[r2SCAN meta-GGA] hexagonal FeI₃O₉ (P6₃, no. 173): vibrational free energy at 50 K = 64 meV/atom, vibrational free energy at 100 K = 61 meV/atom, vibrational free energy at 200 K = 49 meV/atom, vibrational free energy at 298 K = 29 meV/atom, vibrational free energy at 600 K = -69 meV/atom, vibrational free energy at 1000 K = -255 meV/atom
[r2SCAN+rVV10] 6R-PbI2 (R-3m): vibrational free energy at 50 K = 8 meV/atom, vibrational free energy at 100 K = -4 meV/atom, vibrational free energy at 200 K = -46 meV/atom, vibrational free energy at 298 K = -99 meV/atom, vibrational free energy at 600 K = -309 meV/atom, vibrational free energy at 1000 K = -647 meV/atom
[r2SCAN meta-GGA] tetragonal Al₂Er₃ (P4₂/mnm, no. 136): vibrational free energy at 50 K = 25 meV/atom, vibrational free energy at 100 K = 19 meV/atom, vibrational free energy at 200 K = -5 meV/atom, vibrational free energy at 298 K = -41 meV/atom, vibrational free energy at 600 K = -193 meV/atom, vibrational free energy at 1000 K = -455 meV/atom
[r2SCAN meta-GGA] cubic Ru₂Dy₂O₇ (Fd3̄m, no. 227): vibrational free energy at 50 K = 65 meV/atom, vibrational free energy at 100 K = 63 meV/atom, vibrational free energy at 200 K = 54 meV/atom, vibrational free energy at 298 K = 37 meV/atom, vibrational free energy at 600 K = -51 meV/atom, vibrational free energy at 1000 K = -223 meV/atom
[r2SCAN+U] orthorhombic Nb₂NiO₆ (Pbcn, no. 60): vibrational free energy at 50 K = 71 meV/atom, vibrational free energy at 100 K = 70 meV/atom, vibrational free energy at 200 K = 62 meV/atom, vibrational free energy at 298 K = 48 meV/atom, vibrational free energy at 600 K = -32 meV/atom, vibrational free energy at 1000 K = -193 meV/atom
[r2SCAN meta-GGA] CaMg2P2 (P-3m1): vibrational free energy at 50 K = 44 meV/atom, vibrational free energy at 100 K = 42 meV/atom, vibrational free energy at 200 K = 30 meV/atom, vibrational free energy at 298 K = 9 meV/atom, vibrational free energy at 600 K = -98 meV/atom, vibrational free energy at 1000 K = -297 meV/atom
[r2SCAN+rVV10] BiInS3 (Pnma): vibrational free energy at 50 K = 32 meV/atom, vibrational free energy at 100 K = 27 meV/atom, vibrational free energy at 200 K = 7 meV/atom, vibrational free energy at 298 K = -24 meV/atom, vibrational free energy at 600 K = -162 meV/atom, vibrational free energy at 1000 K = -404 meV/atom
[r2SCAN+U] CoGeRuO6 (P-31c): vibrational free energy at 50 K = 72 meV/atom, vibrational free energy at 100 K = 71 meV/atom, vibrational free energy at 200 K = 64 meV/atom, vibrational free energy at 298 K = 50 meV/atom, vibrational free energy at 600 K = -27 meV/atom, vibrational free energy at 1000 K = -184 meV/atom